Computed values

r2SCAN gives diffusion of Si-site Bi via Si vacancies in 4H-SiC (path: the lowest for long-range travel within one plane, charge -2) (remark: a rival form or path lies close; the supercell may bias an open shell's anisotropy; not checked against measurements) a rate of change of the diffusion barrier with equibiaxial tensile strain in the (001) plane of 65 meV/%, a lower limit over orientations of the slope of hopping barrier versus tensile strain, uniaxial loading along [100] of -59 meV/% and a (∂Em/∂ε)_max over orientations, uniaxial stress along [100], tension positive of 192 meV/%.

HSE06 predicts that Cu interstitial migration in baddeleyite (ZrO2) (path: the lowest for long-range travel, charge +2) (remark: a rival form or path lies close; the supercell may bias an open shell's anisotropy; not checked against measurements) has a rate of change of the diffusion barrier with equibiaxial tensile strain in the (001) plane of -90 meV/% and a strain coefficient of the migration energy under uniaxial tension along [100] of 33 meV/%.

r2SCAN predicts that B interstitial migration in MgO (path: the lowest for long-range travel, charge -1) (remark: the supercell may bias an open shell's anisotropy; not checked against measurements) has a strain derivative of the migration barrier for biaxial strain in the (001) plane (tensile positive), minimum over orientations of -207 meV/%, a biaxial strain sensitivity of the activation energy for migration, (001) plane, tension positive, signed maximum over orientations of 52 meV/%, a lower limit over orientations of the slope of hopping barrier versus tensile strain, uniaxial loading along [110] of -171 meV/% and a (∂Em/∂ε)_max over orientations, uniaxial stress along [110], tension positive of 32 meV/%.

DD-r2SCAN gives Co interstitial migration in ZnO (path: the lowest for long-range travel within one plane, charge +2) (remark: a rival form or path lies close; the supercell may bias an open shell's anisotropy; not checked against measurements) a rate of change of the diffusion barrier with equibiaxial tensile strain in the (001) plane of -9 meV/%, a lower limit over orientations of the slope of hopping barrier versus tensile strain, uniaxial loading along [100] of -21 meV/% and a (∂Em/∂ε)_max over orientations, uniaxial stress along [100], tension positive of 14 meV/%.

HSE06 gives Ta interstitial migration in HfO2 [Pca2_1] (path: the lowest for long-range travel along one line, charge +2) (remark: depends on the cell's size; a rival form or path lies close; the supercell may bias an open shell's anisotropy; not checked against measurements) a rate of change of the diffusion barrier with equibiaxial tensile strain in the (001) plane of -152 meV/% and a strain coefficient of the migration energy under uniaxial tension along [100] of -106 meV/%.

HSE06 predicts that Hf migration by the interstitial mechanism in beta-Si3N4 [P63/m] (path: the lowest for long-range travel along one line, charge +2) (remark: the supercell may bias an open shell's anisotropy; not checked against measurements) has a rate of change of the diffusion barrier with equibiaxial tensile strain in the (001) plane of -57 meV/%, a lower limit over orientations of the slope of hopping barrier versus tensile strain, uniaxial loading along [100] of -80 meV/% and a (∂Em/∂ε)_max over orientations, uniaxial stress along [100], tension positive of 37 meV/%.

r2SCAN predicts that Mn interstitial migration in Si2N2O [Cmc2_1] (path: the lowest for long-range travel along one line, charge +2) (remark: the supercell may bias an open shell's anisotropy; not checked against measurements) has a rate of change of the diffusion barrier with equibiaxial tensile strain in the (001) plane of -115 meV/% and a strain coefficient of the migration energy under uniaxial tension along [100] of 21 meV/%.

r2SCAN predicts that Mn interstitial migration in tetragonal rutile SnO2 (path: the lowest for long-range travel along one line, charge +3) (remark: the supercell may bias an open shell's anisotropy; not checked against measurements) has a rate of change of the diffusion barrier with equibiaxial tensile strain in the (001) plane of -47 meV/% and a strain coefficient of the migration energy under uniaxial tension along [100] of -9 meV/%.